Simulation summary

Within DFT-r2SCAN, the holmium bismuth sulfide Ho4BiS2 (No. 63) is found to have a volumetric mass density of 9.04 g/cc, a signed distance to the hull of all other phases (positive above) of 5 meV per atom and an electronic DOS g(EF) of 0.29 per eV per atom.

the strontium lead selenide SrPb15Se16 (No. 229) was studied in r²SCAN+rVV10, where its volumetric mass density equals 7.96 g/cc, its signed distance to the hull of all other phases (positive above) equals 3 meV per atom and its cohesive energy (E_coh) equals 3.64 eV/atom.

the bismuth magnesium tin oxide Bi2MgSnO6 (No. 14) was studied in r²SCAN+rVV10, where its volumetric mass density equals 8.64 g/cc, its signed distance to the hull of all other phases (positive above) equals 29 meV per atom and its cohesive energy (E_coh) equals 4.57 eV/atom.

Within DFT-r2SCAN, orthorhombic LaMnO3 is found to have a volumetric mass density of 6.68 g/cc, a signed distance to the hull of all other phases (positive above) of -31 meV per atom, a cohesive energy (E_coh) of 6.15 eV/atom and an electronic DOS g(EF) of 0.09 per eV per atom. Measurements on it find a density of 6.89 g/cm³ (pseudocubic distorted perovskite, calculated from crystal structure) and a cohesive energy of 6.084 eV per atom (perovskite).